{"formula": "Ni7Au2", "sg": "No. 162", "case": "substitutional Pt on the Ni site (next to 6 Au and 6 Ni), 1 in every 21 substituted", "xc": "PBEsol", "substitution energy [eV]": 0.2}
{"formula": "TiGeSe6", "sg": "No. 2", "case": "substitutional Zr on the Ti site, 1 in every 4 substituted", "xc": "PBEsol", "remark": "doubtful: it includes the strain energy of another functional's geometry", "substitution energy [eV]": -0.5}
{"formula": "Ba5Ga2Al3Sn", "sg": "P-6m2", "case": "Cu substituting for Ga, 1 in 6", "xc": "PBEsol", "substitution energy [eV]": 1.1}
{"formula": "Nb2C", "sg": "No. 164", "case": "substitutional Ge on the C site, 1 in every 9 substituted", "xc": "SevenNet-0 (machine-learned potential)", "substitution energy [eV]": 3.4}
{"formula": "CaCoGa4", "sg": "P21/m", "case": "Al substituting for Co, 1 in 4", "xc": "GAM", "remark": "doubtful: it includes the strain energy of another functional's geometry", "substitution energy [eV]": 0.6}
{"formula": "Al4NPAs2", "sg": "No. 25", "case": "substitutional O on the N site, 1 in every 4 substituted", "xc": "LDA", "substitution energy [eV]": -2.3}
{"formula": "Ti4AuC2As", "sg": "No. 187", "case": "substitutional Ag on the Au site, 1 in every 4 substituted", "xc": "vdW-DF-cx", "remark": "doubtful: it includes the strain energy of another functional's geometry", "substitution energy [eV]": 0.8}
{"formula": "Zr5C3N2", "sg": "No. 12", "case": "substitutional Nb on the Zr site (site 3 of 3), 1 in every 15 substituted", "xc": "PBEsol", "substitution energy [eV]": 1.1}
{"formula": "Ti3Al", "sg": "P63/mmc", "case": "Hg substituting for Al, 1 in 12", "xc": "HSE06", "remark": "doubtful: it includes the strain energy of another functional's geometry", "substitution energy [eV]": 1.3}
{"formula": "zinc-blende MgSe", "sg": "F-43m", "case": "Ti substituting for Mg, 1 in 27", "xc": "PET-OMat-S (machine-learned potential)", "substitution energy [eV]": 1.5}
{"formula": "Mg2SiO4", "sg": "No. 36", "case": "substitutional Na on the Si site, 1 in every 6 substituted", "xc": "r2SCAN", "remark": "doubtful", "substitution energy [eV]": 9.6}
{"formula": "WGe2", "sg": "I4/mmm", "case": "Sn substituting for W, 1 in 9", "xc": "r2SCAN", "substitution energy [eV]": 3.9}
{"formula": "CoPSe", "sg": "No. 29", "case": "substitutional Si on the P site, 1 in every 8 substituted", "xc": "SevenNet-0 (machine-learned potential)", "substitution energy [eV]": 0.0}
{"formula": "L21 TiCu2Al", "case": "substitutional Zn on the Al site, 1 in every 8 substituted", "xc": "BEEF-vdW", "substitution energy [eV]": 0.4}
{"formula": "AuAg2", "sg": "No. 139", "case": "substitutional Pd on the Ag site, 1 in every 18 substituted", "xc": "PET-OMat-S (machine-learned potential)", "substitution energy [eV]": -0.2}
{"formula": "Cs2PdSb2", "sg": "No. 15", "case": "substitutional Ir on the Pd site, 1 in every 6 substituted", "xc": "MACE-MPA-0 (machine-learned potential)", "substitution energy [eV]": 1.3}
{"formula": "RhAu7", "sg": "No. 225", "case": "substitutional Ga on the Au site (next to 12 Au), 1 in every 28 substituted", "xc": "r²SCAN+D3(BJ)-ATM+SOC", "substitution energy [eV]": -0.3}
{"formula": "SO3", "sg": "No. 14", "case": "substitutional Se on the S site, 1 in every 8 substituted", "xc": "rVV10", "substitution energy [eV]": 2.8}
{"formula": "Al3B3As4Sb2", "sg": "P3m1", "case": "Si substituting for As (site 2 of 4), 1 in 12", "xc": "MACE-MPA-0 (machine-learned potential)", "substitution energy [eV]": 0.4}
{"formula": "La4AgZn3", "sg": "No. 123", "case": "substitutional Zr on the La site (next to 4 Ag, 6 La and 4 Zn), 1 in every 16 substituted", "xc": "PBEsol", "substitution energy [eV]": 0.5}
{"formula": "rocksalt InAs", "case": "substitutional Ta on the In site, 1 in every 16 substituted", "xc": "PBEsol", "remark": "doubtful", "substitution energy [eV]": -0.2}
{"formula": "MgCd2Te3", "sg": "No. 156", "case": "substitutional Sb on the Te site (site 5 of 6), 1 in every 18 substituted", "xc": "SevenNet-0+D3(BJ) (machine-learned potential)", "substitution energy [eV]": 1.2}
{"formula": "Hg4SSe3", "sg": "Pmm2", "case": "As substituting for Se (site 1 of 2), 1 in 12", "xc": "HSE06", "remark": "doubtful: it includes the strain energy of another functional's geometry", "substitution energy [eV]": 1.6}
{"formula": "Mg2Ti4CN", "sg": "No. 164", "case": "substitutional B on the C site, 1 in every 4 substituted", "xc": "PET-MAD-S 1.6 (machine-learned potential)", "substitution energy [eV]": 1.6}
{"formula": "Nb2WSi3C6", "sg": "No. 156", "case": "substitutional Sn on the C site (site 1 of 6), 1 in every 24 substituted", "xc": "r²SCAN+SOC", "remark": "doubtful: it includes the strain energy of another functional's geometry", "substitution energy [eV]": 6.4}
{"formula": "Ti2IrAl3", "sg": "No. 194", "case": "substitutional Co on the Ir site, 1 in every 6 substituted", "xc": "PET-OMat-S (machine-learned potential)", "substitution energy [eV]": 1.2}
{"formula": "CrF5", "sg": "No. 57", "case": "substitutional Ta on the Cr site, 1 in every 4 substituted", "xc": "HSE06", "remark": "doubtful: it includes the strain energy of another functional's geometry", "substitution energy [eV]": -7.2}
{"formula": "Y4S3O4", "sg": "No. 38", "case": "substitutional As on the O site (site 2 of 3), 1 in every 12 substituted", "xc": "HSE06", "remark": "doubtful: it includes the strain energy of another functional's geometry", "substitution energy [eV]": 8.4}
{"formula": "Sb4Te3", "sg": "R-3m", "case": "Ga substituting for Sb (6-fold site), 1 in 16", "xc": "HSE06", "remark": "doubtful: it includes the strain energy of another functional's geometry", "substitution energy [eV]": -0.2}
{"formula": "V7Mo", "sg": "No. 166", "case": "substitutional Fe on the Mo site, 1 in every 4 substituted", "xc": "MS-PBEl", "remark": "doubtful: it includes the strain energy of another functional's geometry", "substitution energy [eV]": -0.3}
{"formula": "Nb3S4", "sg": "No. 176", "case": "substitutional Ti on the Nb site, 1 in every 12 substituted", "xc": "HSE06", "substitution energy [eV]": -0.6}
{"formula": "monoclinic Ga2S3", "sg": "Cc", "case": "Be substituting for Ga (site 2 of 2), 1 in 12", "xc": "r2SCAN", "substitution energy [eV]": 0.6}